First-principles data

compound & system & theory & remark & mean Ga 2p core-level binding-energy shift over 10 Ga sites (relative to the Ga mean in the defect-free film) [eV] & minimum Ga 2p core-level shift (CLS) across 10 Ga sites, referenced to the mean Ga binding energy in the defect-free film [eV] & highest Ga 2p core-level shift among 10 Ga sites, relative to the mean Ga 2p binding energy of the defect-free film [eV] & relative Ga 2p binding energy (Ga mean in the defect-free film set to zero), mean across the 5 sites with 3 O + 1 H coordination [eV] & relative Ga 2p binding energy (Ga mean in the defect-free film set to zero), mean across the 5 sites with 4 O + 1 H coordination [eV] \\
\hline
low-density amorphous InGaZnO$_{4}$ (5.24 g/cm³) & nearest metal to an H on metal at interstitial H (charge -1) & r2SCAN ΔSCF & not checked against measurements; a learned potential made the glass; without the cell's charged background, about 0.2 eV higher per unit of positive charge; most sites probably have a lower form & -0.16 & -0.61 & 0.16 & -0.11 & -0.20 \\